Task: estimate the ωB97M-V/SMD//B3LYP-D4 with 12 explicit outer waters result for the acid dissociation [MoO2F(OH)(H2O)2] ⇌ [MoO3F(H2O)2]⁻ + H⁺ in water (remark: this method missed its lab check; the method's mean absolute error on like measurements is 1.6 log units).
Answer: acidity constant pK_a at 25 °C 3.5 and standard reaction Gibbs energy at 25 °C 19.7 kJ mol⁻¹

Q: What does PBE0-D3(BJ)/SMD//B3LYP-D4 with no outer waters and a literature proton hydration energy give for the aqueous equilibrium [GeCl(OH)3] + H2O ⇌ [GeCl(OH)4]⁻ + H⁺ (remark: the same calculation in ωB97M-V/SMD missed its lab check; the method's mean absolute error on like measurements is 4.1 log units)?
A: The acidity constant pK_a at 25 °C is 6.0.

Task: estimate the LC-ωPBE-D3(BJ)/SMD//B3LYP-D4 with no outer waters and a literature proton hydration energy result for the acid dissociation [Cu(C2O4)(H2O)]⁻ ⇌ [Cu(C2O4)(OH)]²⁻ + H⁺ in aqueous solution (ligand, in any protonation state: oxalate) (remark: the same calculation in ωB97M-V/SMD missed its lab check; the method's mean absolute error on like measurements is 4.1 log units).
Answer: acidity constant pK_a at 25 °C 12.9

Q: What does r²SCAN-D4/SMD//B3LYP-D4 with no outer waters and a literature proton hydration energy give for the solution-phase equilibrium [Al(C2H6O7P2)(H2O)5]⁺ ⇄ [Al(C2H5O7P2)(H2O)4] + H⁺ + H2O (solvent: water) (ligand, in any protonation state: 1-hydroxyethane-1,1-diphosphonate) (remark: the same calculation in ωB97M-V/SMD missed its lab check; the method's mean absolute error on like measurements is 4.0 log units)?
A: The acidity constant pK_a at 25 °C is -1.2.

Q: What does ωB97M-V/C-PCM//B3LYP-D4 with no outer waters and a literature proton hydration energy give for the conversion of [TiF(OH)3(H2O)2] to [TiF(OH)4]⁻ in water by H⁺ dissociation coupled with H2O elimination (remark: the same calculation in ωB97M-V/SMD missed its lab check)?
A: The acidity constant pK_a at 25 °C is 5.9.

Q: What does ωB97M-V/SMD//B3LYP-D4 with 12 explicit outer waters give for the aqueous equilibrium C6H6N3⁺ ⇌ C6H5N3 + H⁺ (ligand, in any protonation state: benzotriazole) (remark: the method's mean absolute error on like measurements is 1.1 log units)?
A: The acidity constant pK_a at 25 °C is 0.1 and the standard reaction Gibbs energy at 25 °C is 0.4 kJ mol⁻¹.

Q: What does ωB97M-V/C-PCM//B3LYP-D4 with no outer waters and a literature proton hydration energy give for the acid dissociation [BF3(OH)]⁻ ⇌ [BOF3]²⁻ + H⁺ in aqueous solution (remark: the same calculation in ωB97M-V/SMD missed its lab check)?
A: The acidity constant pK_a at 25 °C is 33.4.

Task: estimate the LC-ωPBE-D3(BJ)/SMD//B3LYP-D4 with no outer waters and a literature proton hydration energy result for C2H5N4⁺ = C2H4N4 + H⁺ in aqueous solution (ligand, in any protonation state: 3-amino-1,2,4-triazole) (remark: the same calculation in ωB97M-V/SMD missed its lab check; the method's mean absolute error on like measurements is 3.8 log units).
Answer: acidity constant pK_a at 25 °C 6.2

Task: estimate the ωB97M-V/SMD//B3LYP-D4 with 12 explicit outer waters result for the dissociation equilibrium [Fe(C3H3O4)(H2O)5]²⁺ ⇄ H⁺ + [Fe(C3H2O4)(H2O)4]⁺ + H2O in aqueous medium (ligand, in any protonation state: malonate) (remark: this method missed its lab check; the method's mean absolute error on like measurements is 1.6 log units).
Answer: acidity constant pK_a at 25 °C -2.9 and standard reaction Gibbs energy at 25 °C -16.8 kJ mol⁻¹

Task: estimate the ωB97M-V/SMD//B3LYP-D4 with 12 explicit outer waters plus a DLPNO-CCSD(T) correction found without them result for the aqueous equilibrium [CrO3(OH)]⁻ ⇌ [CrO4]²⁻ + H⁺ (remark: the same calculation in ωB97M-V/SMD missed its lab check; the method's mean absolute error on like measurements is 1.9 log units; a large T1 diagnostic).
Answer: acidity constant pK_a at 25 °C 7.7

Q: What does ωB97M-V/SMD//B3LYP-D4 with no outer waters and a literature proton hydration energy give for the acid dissociation [Zr(OH)4(H2O)2] ⇌ [Zr(OH)5(H2O)]⁻ + H⁺ in water (remark: this method missed its lab check; the method's mean absolute error on like measurements is 4.1 log units)?
A: The acidity constant pK_a at 25 °C is 9.0 and the standard reaction Gibbs energy at 25 °C is 51.6 kJ mol⁻¹.

Task: estimate the r²SCAN-D4/SMD//B3LYP-D4 with no outer waters and a literature proton hydration energy result for the aqueous equilibrium [Hf(HO2)(OH)3(H2O)2] ⇌ [Hf(O2)(OH)3(H2O)2]⁻ + H⁺ (ligand, in any protonation state: peroxide) (remark: the same calculation in ωB97M-V/SMD missed its lab check; the method's mean absolute error on like measurements is 4.0 log units).
Answer: acidity constant pK_a at 25 °C 6.1